At the PBEsol level, FePd₃Zn₂ (#123) shows a magnetic moment per atom of 0.56 μB/atom. At the LDA level, Al2BiSbO8 (Cmmm) shows a harmonic mean of the directional hole effective masses of 1.267 mₑ. According to HSE06, BeHg2ZnTe4 (R3m) has a calculated energy band gap of 0.83 eV. At the PBEsol level, SbSc₃ (#223) shows a lowest ω_opt(Γ) (< 0 if imaginary) of 88.56 1/cm. At the r2SCAN level, Cu₄Ti₃ (#139) (-1% biaxial strain in the (001) plane) shows a strain along the (001) plane normal of 1.088 %. According to r2SCAN, BiSb3 (R-3m) has an atomic volume of 33.4 A^3/atom. According to HSE06, Cu₄Pt (#87) (remark: without LO-TO splitting) has a highest phonon wavenumber at q = 0 (without LO–TO splitting) of 209 1/cm. According to r2SCAN, AsNaO₄Zn (#82) has a lowest ω_opt(Γ) (< 0 if imaginary) of 111.8 1/cm, a direction-averaged optical dielectric constant of 2.750, a mean long-wavelength refractive index of 1.658 and a birefringence Δn (ne − no) of 0.018. At the rev-vdW-DF2 level, AgAsCu₂Te₄ (#121) (remark: without LO-TO splitting) shows a highest phonon wavenumber at q = 0 (without LO–TO splitting) of 181 1/cm. According to N12, I₆LiRb₂Y (#225) has an E_form of -1.32 eV atom⁻¹. At the PBEsol level, GeNbRh (#216) shows an E_form of -0.59 eV atom⁻¹. According to HSE06, Pt2Si (I4/mmm) (+2.4% biaxial strain in the (100) plane) has a lowest ω_opt(Γ) (< 0 if imaginary) of 125.1 1/cm.